DFT results

At the r²SCAN level, indium impurity atoms dissolved in tungsten carbide [P-6m2] (chemical potentials bounded by the elemental phases or spontaneous vacancy formation, competing compounds not considered) (remark: this method missed its lab check; this route is in doubt) shows an equilibrium activation energy of diffusion by C vacancies, from its most stable site (W-rich) of 9.75 eV and an equilibrium activation energy of diffusion by C vacancies, from its most stable site (C-rich) of 11.14 eV.